Simulation summary

At the PBEsol+D3 level, CdMg3ZnS2Te3 (Cm) (-1.6% biaxial strain in the (001) plane) shows an E_strained − E_unstrained of 2.335 meV/atom and an average in-plane normal stress (+ tensile, − compressive) of -0.880 GPa.